Calculated properties

amorphous Ga-Zn oxide (Ga:Zn = 1:1), O atom (bonded to 2 Ga and 1 Zn; 3.72 Å from the defect) at interstitial H (charge +1; as a hydroxyl; nearest metals Ga at 2.4 Å, Zn at 2.6 Å, Ga at 3.2 Å, Zn at 3.4 Å and Zn at 3.6 Å) by HSE06 on r²SCAN geometries (remark: such values missed their lab check; a learned potential made the glass; includes a lasting rearrangement of the glass) => quadrupole coupling C_Q of ¹⁷O 5.59 MHz
amorphous In-Ga-Zn oxide (In:Ga:Zn = 1:4:1), O atom (bonded to 3 Ga and 1 Zn at 1.87 to 2.17 Å), defect-free, quenched sample 7 by HSE06 on r²SCAN geometries (remark: such values missed their lab check; a learned potential made the glass) => quadrupole coupling C_Q of ¹⁷O -3.18 MHz
amorphous phase of In-Ga-Zn-O with 3:1:1 cation stoichiometry, O atom (bonded to 2 In and 1 Zn; 3.55 Å from the defect) at interstitial H (charge +1; as a hydroxyl; nearest metals Ga at 2.4 Å, Zn at 2.4 Å, Zn at 2.7 Å, In at 3.0 Å and In at 3.2 Å) by LAK on r²SCAN geometries (remark: such values missed their lab check; a learned potential made the glass; the sign means little, as η is near 1) => quadrupole coupling C_Q of ¹⁷O 4.14 MHz
low-density a-InGaZnO4 (ρ = 5.24 g/cm³), O atom (bonded to 1 In, 2 Ga and 1 Zn; 3.69 Å from the defect) at an O vacancy with one H 2.4 Å away (charge -1; as H on metal; the missing O was bonded to 1 Ga and 2 Zn; the metals nearest to the vacant site are Zn at 1.5 Å, Ga at 1.6 Å, Zn at 1.6 Å, Zn at 3.5 Å and Ga at 3.6 Å) by LAK on r²SCAN geometries (remark: such values missed their lab check; a learned potential made the glass; metals trap two of the electrons, and in HSE06 such forms are almost never as stable as charge +1) => quadrupole coupling C_Q of ¹⁷O 3.61 MHz
amorphous indium-gallium oxide (1:2 In:Ga), O atom (bonded to 1 In and 3 Ga; 3.91 Å from the defect) at interstitial H (charge -1; as H on metal; nearest metals In at 1.8 Å, Ga at 1.9 Å, Ga at 2.6 Å, In at 2.7 Å and Ga at 3.2 Å) by r2SCAN meta-GGA (remark: such values missed their lab check; a learned potential made the glass; usually not the lowest form at this charge) => quadrupole coupling C_Q of ¹⁷O 1.43 MHz, field-gradient asymmetry η 0.46
amorphous phase of In-Ga-Zn-O with 1:2:1 cation stoichiometry, O atom (bonded to 2 In, 1 Ga and 1 Zn; 2.76 Å from the defect) at an O vacancy holding two H (charge 0; as two H on metals; the missing O was bonded to 1 In, 1 Ga and 1 Zn; nearest metals Zn at 1.8 Å, Ga at 2.1 Å, In at 2.6 Å, Ga at 3.1 Å and Ga at 3.2 Å) by r2SCAN meta-GGA (remark: such values missed their lab check; a learned potential made the glass) => quadrupole coupling C_Q of ¹⁷O 4.57 MHz, field-gradient asymmetry η 0.18
amorphous gallium-zinc oxide (1:2 Ga:Zn), O atom (bonded to 4 Zn; 2.79 Å from the defect) at an O vacancy (charge +2; the missing O was bonded to 1 Ga and 3 Zn; nearest metals Ga at 2.1 Å, Zn at 2.3 Å, Zn at 2.4 Å, Zn at 2.5 Å and Zn at 3.2 Å) by LAK on r²SCAN geometries (remark: such values missed their lab check; a learned potential made the glass) => quadrupole coupling C_Q of ¹⁷O -1.78 MHz
amorphous indium-gallium oxide (1:1 In:Ga), O atom (bonded to 3 In; 3.41 Å from the defect) at an O vacancy holding one H (charge +1; as H on metal; the missing O was bonded to 1 In and 2 Ga; nearest metals Ga at 1.9 Å, Ga at 1.9 Å, In at 2.4 Å, In at 3.4 Å and Ga at 3.5 Å) by HSE06 on r²SCAN geometries (remark: such values missed their lab check; a learned potential made the glass) => quadrupole coupling C_Q of ¹⁷O 5.80 MHz
amorphous indium-zinc oxide (1:2 In:Zn), O atom (bonded to 2 In and 2 Zn; 3.54 Å from the defect) at interstitial H (charge -1; as a hydroxyl; nearest metals Zn at 2.3 Å, Zn at 2.5 Å, In at 2.6 Å, In at 2.6 Å and In at 2.8 Å) by LAK on r²SCAN geometries (remark: such values missed their lab check; a learned potential made the glass; it may ionize in a larger cell; metals trap two of the electrons, and in HSE06 such forms are almost never as stable as charge +1; includes a lasting rearrangement of the glass) => quadrupole coupling C_Q of ¹⁷O 2.96 MHz
amorphous phase of In-Ga-Zn-O with 2:3:1 cation stoichiometry, O atom (bonded to 2 Ga and 2 Zn; 3.46 Å from the defect) at an O vacancy with one H 3.9 Å away (charge -1; as H on metal; the missing O was bonded to 1 In, 2 Ga and 1 Zn; the metals nearest to the vacant site are Zn at 1.5 Å, Ga at 1.8 Å, Ga at 2.1 Å, Zn at 2.6 Å and In at 3.6 Å) by LAK on r²SCAN geometries (remark: such values missed their lab check; a learned potential made the glass; metals trap two of the electrons, and in HSE06 such forms are almost never as stable as charge +1) => quadrupole coupling C_Q of ¹⁷O -3.14 MHz
amorphous In-Ga-Zn oxide (In:Ga:Zn = 1:1:2), O atom (of a hydroxyl; neighbours Zn at 2.00 Å (which has 4 O), Zn at 2.05 Å (3 O), Zn at 2.05 Å (6 O); H at 0.980 Å; 0.98 Å from the defect) at interstitial H (charge -1; as a hydroxyl; nearest metals Zn at 2.5 Å, Zn at 2.5 Å, Zn at 2.7 Å, Ga at 2.8 Å and In at 3.1 Å) by HSE06 on r²SCAN geometries (remark: such values missed their lab check; a learned potential made the glass; it may ionize in a larger cell; metals trap two of the electrons, and in HSE06 such forms are almost never as stable as charge +1; includes a lasting rearrangement of the glass) => quadrupole coupling C_Q of ¹⁷O -5.23 MHz, field-gradient asymmetry η 0.47
amorphous phase of In-Ga-Zn-O with 10:1:1 cation stoichiometry, O atom (bonded to 4 In; 2.97 Å from the defect) at an O vacancy (charge 0; the missing O was bonded to 3 In; nearest metals In at 2.1 Å, In at 2.2 Å, In at 2.8 Å, In at 3.6 Å and In at 3.6 Å) by LAK on r²SCAN geometries (remark: such values missed their lab check; a learned potential made the glass; it may ionize in a larger cell; includes a lasting rearrangement of the glass) => quadrupole coupling C_Q of ¹⁷O -2.15 MHz
amorphous gallium-zinc oxide (5:1 Ga:Zn), O atom (bonded to 3 Ga; 2.92 Å from the defect) at an O vacancy with one H 3.9 Å away (charge +1; as H on metal; the missing O was bonded to 3 Ga; the metals nearest to the vacant site are Ga at 1.8 Å, Ga at 2.1 Å, Ga at 2.4 Å, Ga at 2.9 Å and Ga at 3.2 Å) by LAK on r²SCAN geometries (remark: such values missed their lab check; a learned potential made the glass) => quadrupole coupling C_Q of ¹⁷O 6.08 MHz
amorphous indium-gallium oxide (3:1 In:Ga), O atom (bonded to 3 In and 1 Ga; 2.70 Å from the defect) at an O vacancy holding one H (charge -1; as H on metal; the missing O was bonded to 3 In and 1 Ga; nearest metals Ga at 1.7 Å, In at 1.9 Å, In at 2.4 Å, In at 2.5 Å and In at 3.6 Å) by r2SCAN meta-GGA (remark: such values missed their lab check; a learned potential made the glass; it may ionize in a larger cell; metals trap two of the electrons, and in HSE06 such forms are almost never as stable as charge +1) => quadrupole coupling C_Q of ¹⁷O -2.57 MHz, field-gradient asymmetry η 0.87
amorphous phase of In-Ga-Zn-O with 3:1:2 cation stoichiometry, O atom (bonded to 1 Ga and 3 Zn; 3.61 Å from the defect) at an O vacancy (charge +2; the missing O was bonded to 1 In, 1 Ga and 1 Zn; nearest metals Zn at 1.8 Å, Ga at 2.0 Å, In at 2.6 Å, In at 3.3 Å and In at 3.4 Å) by r2SCAN meta-GGA (remark: such values missed their lab check; a learned potential made the glass; the structure isn't a minimum in HSE06) => quadrupole coupling C_Q of ¹⁷O -3.16 MHz, field-gradient asymmetry η 0.27
amorphous indium-gallium oxide (2:1 In:Ga), O atom (bonded to 2 In and 1 Ga; 3.80 Å from the defect) at an O vacancy holding one H (charge +1; as H on metal; the missing O was bonded to 2 In and 1 Ga; nearest metals Ga at 1.9 Å, In at 2.1 Å, In at 2.2 Å, In at 3.4 Å and In at 3.6 Å) by LAK on r²SCAN geometries (remark: such values missed their lab check; a learned potential made the glass) => quadrupole coupling C_Q of ¹⁷O 4.37 MHz
amorphous phase of In-Ga-Zn-O with 2:1:3 cation stoichiometry, O atom (neighbours Zn at 2.00 Å (which has 4 O), In at 2.12 Å (5 O), In at 2.20 Å (4 O), Zn at 2.27 Å (5 O); 2.88 Å from the defect) at an O vacancy (charge 0; the missing O was bonded to 3 In and 1 Zn; nearest metals Zn at 1.9 Å, In at 1.9 Å, In at 2.1 Å, In at 2.3 Å and Ga at 3.3 Å) by HSE06 on r²SCAN geometries (remark: such values missed their lab check; a learned potential made the glass; the sign means little, as η is near 1) => quadrupole coupling C_Q of ¹⁷O -3.11 MHz, field-gradient asymmetry η 0.92
amorphous In-Ga-Zn oxide (In:Ga:Zn = 3:2:1), O atom (bonded to 3 In and 1 Zn; 3.01 Å from the defect) at interstitial H (charge +1; as a hydroxyl; nearest metals Ga at 2.4 Å, Zn at 2.4 Å, Zn at 2.6 Å, In at 2.6 Å and In at 2.7 Å) by HSE06 on r²SCAN geometries (remark: such values missed their lab check; a learned potential made the glass) => quadrupole coupling C_Q of ¹⁷O -2.00 MHz
amorphous Ga-Zn oxide (Ga:Zn = 2:1), O atom (bonded to 2 Ga and 1 Zn at 1.85 to 1.96 Å), defect-free, quenched sample 4 by r2SCAN meta-GGA (remark: such values missed their lab check; a learned potential made the glass) => quadrupole coupling C_Q of ¹⁷O 5.19 MHz, field-gradient asymmetry η 0.62
amorphous Ga-Zn oxide (Ga:Zn = 1:5), O atom (bonded to 4 Zn; 2.58 Å from the defect) at interstitial H (charge -1; as H on metal; nearest metals Zn at 1.6 Å, Zn at 1.7 Å, Zn at 2.4 Å, Zn at 2.4 Å and Zn at 3.0 Å) by LAK on r²SCAN geometries (remark: such values missed their lab check; a learned potential made the glass; usually not the lowest form at this charge) => quadrupole coupling C_Q of ¹⁷O 2.59 MHz
Ga2O3 (amorphous), O atom (bonded to 3 Ga; 3.42 Å from the defect) at an O vacancy with one H 2.5 Å away (charge -1; as H on metal; the missing O was bonded to 3 Ga; the metals nearest to the vacant site are Ga at 1.1 Å, Ga at 1.6 Å, Ga at 2.5 Å, Ga at 3.1 Å and Ga at 3.4 Å) by r2SCAN meta-GGA (remark: such values missed their lab check; a learned potential made the glass; metals trap two of the electrons) => quadrupole coupling C_Q of ¹⁷O 5.97 MHz, field-gradient asymmetry η 0.46
amorphous indium-gallium oxide (1:5 In:Ga), O atom (bonded to 3 Ga; 4.00 Å from the defect) at an O vacancy (charge 0; the missing O was bonded to 2 In and 2 Ga; nearest metals Ga at 1.0 Å, Ga at 2.2 Å, In at 2.2 Å, In at 2.8 Å and Ga at 3.2 Å) by HSE06 on r²SCAN geometries (remark: such values missed their lab check; a learned potential made the glass) => quadrupole coupling C_Q of ¹⁷O 6.65 MHz
amorphous phase of In-Ga-Zn-O with 4:1:1 cation stoichiometry, O atom (bonded to 3 In; 2.47 Å from the defect) at an O vacancy (charge +2; the missing O was bonded to 3 In and 1 Ga; nearest metals Ga at 2.3 Å, In at 2.6 Å, In at 2.6 Å, In at 2.6 Å and Zn at 2.7 Å) by r2SCAN meta-GGA (remark: such values missed their lab check; a learned potential made the glass) => quadrupole coupling C_Q of ¹⁷O 5.02 MHz, field-gradient asymmetry η 0.38
In2O3 (amorphous), O atom (bonded to 3 In at 2.04 to 2.11 Å) (the higher in coupling of 2 such), undefected host, quenched structure no. 7 by r2SCAN meta-GGA (remark: such values missed their lab check; a learned potential made the glass) => quadrupole coupling C_Q of ¹⁷O 6.21 MHz, field-gradient asymmetry η 0.35